* methyl-terminated amorphous SiO2 with residual OH (2.8 Si-CH3 and 1.4 OH per nm²), a model of SiOCH, reaction OH* + triazole → C2H2N3* + H2O (triazole = 1,2,4-triazole), 1.45 nm² cell: optB88-vdW//r2SCAN+rVV10 (remark: r2SCAN+rVV10 missed its lab check on barriers; one patch of a glass that a learned potential made; the slab may have a lower form) activation energy E_a referenced to the adsorbed state 1.49 eV, ΔE_TS (vs. separated reactants) 0.38 eV
* clean Si(100)-p(2×2) with buckled dimers, etch step CHF3(g) → CHF2 (on 1 Si) + F (on 1 Si) (CHF3 breaking its C-F bond), 1.18 nm² cell: r2SCAN+rVV10 (remark: not checked against measurements) activation energy E_a, referenced to the adsorbed state 0.49 eV, apparent activation barrier relative to the separated reactants 0.22 eV, barrier height for the reverse reaction 2.90 eV, overall barrier (largest rise from any state to a later one) 0.49 eV